Computed values

Q: What does DFT (r2SCAN) give for VMnFeNi (F-43m, no. 216)?
A: The density is 7.42 g/cm³, the cohesive energy is 4.36 eV/atom and the states at Fermi level is 1.107 per eV per atom.

Q: What does DFT (r2SCAN) give for BaAu2Se2 (I4_1/amd, no. 141)?
A: The electronic permittivity is 6.04, the lowest optical vibration is 23 cm⁻¹, the highest vibration at Γ, with the longitudinal shift is 247 cm⁻¹ and the frequency of Ba with the other atoms held is 79 cm⁻¹.

Q: What does DFT (r2SCAN) give for Pt7Sb (Fm-3m, no. 225)?
A: The volume is 15.9 Å³/atom.

Task: estimate the hybrid DFT (HSE06) result for KClF2 (P4/mmm, no. 123).
Answer: electronic permittivity 2.15, lowest optical vibration at Γ 52 cm⁻¹ and highest vibration at Γ, with the longitudinal shift 605 cm⁻¹

Task: estimate the r2SCAN with spin-orbit coupling result for BiCuHgSe3 (Pc).
Answer: Rashba coefficient of the conduction edge in r2SCAN 0.97 eV Å, Rashba coefficient of the valence edge in r2SCAN 0.45 eV Å and valley splitting of the valence edge in r2SCAN 0.000 meV

Task: estimate the DFT (LDA) result for Ga2GeO5 (C2/m, no. 12) (compare: mixture).
Answer: volume in LDA 11.33 Å³ per atom and formation energy in LDA -2.089 eV per atom

Q: What does DFT (r2SCAN) give for CsNb3Te6 (P-1, no. 2) (wavelength: 555, thickness: 200)?
A: The share of sunlight that a flat surface absorbs is 65 %, the transmittance of daylight through a film 200 nm thick is 0.0 %, the width of the hyperbolic range of photon energy is 0.00 eV and the contrast of the reflectance between polarisations at 555 nm is 16 points.

Q: What does r2SCAN+rVV10 give for Sr2ZnN2 (I4/mmm, no. 139)?
A: The mean electron mass is 0.44 m_e.

Q: What does r2SCAN+rVV10 give for V2O5 (C2/m)?
A: The energy above competing phases is 49 meV/atom.

Task: estimate the DFT (r2SCAN) result for CsTaF6 (caesium hexafluorotantalate) (R-3, no. 148).
Answer: volume 18.1 Å³/atom

In experiments on GeSe (Pnma), the formation enthalpy is -50.3 kJ/mol (298.15 K).
Task: estimate the vdW-DF-cx result for rhombohedral germanium(II) selenide (R3m, no. 160).
Answer: energy of formation -0.25 eV/atom

Task: estimate the hybrid DFT (HSE06) result for Zn2AsPSe6 (P31m, no. 157).
Answer: calculated least direct gap 1.49 eV